Computed values

- Pbcn-phase HfO₂ with Sn substituting 6.25% of the cations, lattice-matched to the polar phase's (001) plane under +2% biaxial strain, own minimum-energy orientation, cation disorder from a single Hf₃₀Sn₂O₆₄ SQS: r2SCAN+rVV10 crystal volume per cation-sublattice site 37.69 Å³, in-plane film stress, averaged over the two in-plane directions (tensile > 0) 12.1 GPa
- wurtzite ZnO:Si with 2.08% cation-site substitution and 2.08% of cation sites vacant for charge compensation, zero pressure, single Zn₄₆SiO₄₈ SQS realization, uniform (no nucleation or domain walls) switching through the layered hexagonal structure: r2SCAN+rVV10 volume per cation site at the transition state 22.29 Å³, c/a ratio at the transition state 1.299, calculated Eg (at the transition state) 1.18 eV